{"compound": "La2Rh3Ge", "space_group": "P63/mmc", "method": "DFT (PBEsol)", "density of states within about 0.4 eV of the Fermi energy [states/eV per atom]": 0.669}
{"compound": "TiVWMn", "space_group": "F-43m", "system": "Cr(Mn) defect, substitution level 1/8", "method": "AM05", "density of states within about 0.4 eV of the Fermi energy [states/eV per atom]": 1.139}
{"compound": "TiSi2", "space_group": "P3212", "system": "Nb(Ti) defect, substitution level 1/9", "method": "DFT (PBEsol)", "density of states within about 0.4 eV of the Fermi energy [states/eV per atom]": 0.389}
{"compound": "CaY2ZrP4", "space_group": "P2/m", "system": "Ti(Zr) defect, substitution level 1/4", "method": "MS-B86bl", "density of states within about 0.4 eV of the Fermi energy [states/eV per atom]": 0.154}